Simulation summary

[PET-OMAD-S (machine-learned potential)] monoclinic ordered Mg0.125Zn0.875Se0.25Te0.75 in #8, In_Zn defect (site 6 of 7), 1/14 substitution: energy of substitution = 0.61 eV